Compound	Space group	Case	Functional	Remark	Result
BaRhGeSi2	I4mm, no. 107	-	HSE06	-	bulk modulus 94 GPa
Pt3Au6ZnHg2	Cmm2, no. 35	+1% (100) biaxial strain	PET-OMat-S (machine-learned potential)	without LO-TO splitting	highest zone-center phonon frequency 158 cm-1